* orthorhombic CaLa2Pt2PdSn3 (Amm2), (110) face, 7.9-Å-thick slab: HISS (remark: doubtful: it includes the strain energy of another functional's geometry) E_surf 1.2 J m⁻²
* Au4Sn2Bi3 (C2/m), (100) surface, 11.8 Å film: r2SCAN meta-GGA ⟨dNN⟩ 2.880 Å, slab thickness between the outermost nuclei 10.16 Å, minimum atomic pair distance r_min 2.775 Å
* Mg5Zn4Al4 (P-1), neutral Mg vacancy (4-fold site), 26-atom cell: HSE06 hybrid DFT electronic density of states near the Fermi level (within about 0.4 eV) 0.332 states/eV per atom
* BaW4O12 (Im-3m), neutral O interstitial, 34-atom cell: HSE06 hybrid DFT electronic density of states near the Fermi level (within about 0.4 eV) 0.275 states/eV per atom
* NiCu5Al2 (P4/mmm), neutral Cu-on-Al antisite (next to 8 Cu and 4 Ni), 32-atom cell, from the pure elements: r2SCAN meta-GGA formation energy 1.3 eV
* CaHfV2O8 (I-4m2), (100) surface, 3.5 Å film: r2SCAN meta-GGA valence band maximum below the vacuum level 7.4 eV
* cubic AuInSb (F-43m): DFT (PBEsol) (remark: without LO-TO splitting) highest phonon wavenumber at q = 0 (without LO–TO splitting) 106 cm⁻¹
* rhombohedral YInSe3 (R-3), neutral In_i, supercell of 30 atoms: DFT (PBEsol) calculated largest spacing between adjacent energy levels near the Fermi level 0.590 eV, calculated highest occupied to lowest unoccupied eigenvalue gap 0.000 eV